Within rVV10, Sn3MgO4 in Amm2 (applied [010]–[100] shear of +1.5%) is found to have an energy relative to the unstrained cell of 1.015 meV/atom and a shear stress of 1.171 GPa.